[r2SCAN] antiperovskite Ho3InN: average volume of holmium atoms by Bader partitioning = 17.9 Å3, average volume of indium atoms by Bader partitioning = 39.5 Å3, average volume of nitrogen atoms by Bader partitioning = 14.5 Å3
[r2SCAN] La2PdO4 in Cmce: calculated min. direct gap = 0.39 eV
[r2SCAN] PuNi4Cd in F-43m: volume per atom = 14 Å^3/atom
[r2SCAN+U] Na2AgCeBr6 in C2: centre of gravity of the occupied Br 4p states with respect to the top of the valence band = -2.37 eV
[r2SCAN] Pd3Cu2Zn in P4/mmm: C11 = 205 GPa, C12 = 154 GPa, C13 = 152 GPa, C33 = 209 GPa, C44 = 98.6 GPa, C66 = 100 GPa
[r2SCAN] CaLaAl2 in Amm2: width of the hyperbolic frequency range = 0.00 eV, average interband ε₂ between 800 and 2500 nm = 28
[r2SCAN+U] NaV3O6 in P-1: closest V–O contact distance = 1.75 Å, closest Na–O contact distance = 2.26 Å
[r2SCAN] B2 AuCd in Pm-3m: Fermi-level density of states = 0.24 per eV per atom
[r2SCAN+rVV10] C11H18BNO5 in P21: hole eff. mass (b direction) = 2.5 m_e, m_h* (∥ a) = 36 m_e
[r2SCAN] ScPd3Zn2 in Cmmm: C44 = 74.5 GPa, C55 = 42.5 GPa, C66 = 77.8 GPa
[r2SCAN] CsNa2SbO4 in I-42m: in-plane (ab) hole effective mass = 1.7 m_e, hole effective mass along c = 4.8 m_e
[r2SCAN] W3Co3N in Fd-3m: 5d orbital population per W atom (occupied states) = 4.9, band center ε_5d − E_F of occupied W states = -3.28 eV, 3d orbital population per Co atom (occupied states) = 7.7, band center ε_3d − E_F of occupied Co states = -2.87 eV, 2p orbital population per N atom (occupied states) = 4.1, band center ε_2p − E_F of occupied N states = -7.26 eV